[r²SCAN molecular dynamics] dimerized Si0.5Ge0.5(100) (2×1) precovered with one H per dimer atom and loaded with an additional 0.8 HF per nm², recoil ejection of GeH2 from the surface, kick along the outward normal to the group GeH2 as a whole, which has 1 Ge-Si and 1 Ge-Ge bonds to the surface and whose Ge lies 1.38 Å below the highest atom, 1.22 nm² cell at 0 K, one trajectory after a recoil of 5.391 eV: height gain of the GeH2 after 494.8 fs = 3.5 Å